When AlGaInScN4 (Pm, #6) is calculated with DFT-LDA, the formation energy per atom is -1.12 eV atom⁻¹.

We ran DFT-LDA on Ag3PTe4 (Pmn21, #31) (remark: doubtful: it includes the strain energy of another functional's geometry) and found that its formation energy per atom is 0.11 eV atom⁻¹.